| Crystal | Case | Theory | Remark | Mo-C distance in the transition state (breaking bond) [Å] | Net Bader charge on the adsorbate in the transition state [e] | Zero-point correction to the forward barrier [eV] |
|---|---|---|---|---|---|---|
| the reaction Mo(CH2CHCH2)Cp(CO)2* → Mo(CH2CHCH2)Cp(CO)* + CO* on Mo(321) precovered with 10.8 O per nm² | 1.67 nm² cell | rev-vdW-DF2 | the barrier may be far too high, as the path may not begin at the reactant's lowest pose; the saddle has no imaginary mode on a rigid slab | 3.37 | -2.12 | -0.17 |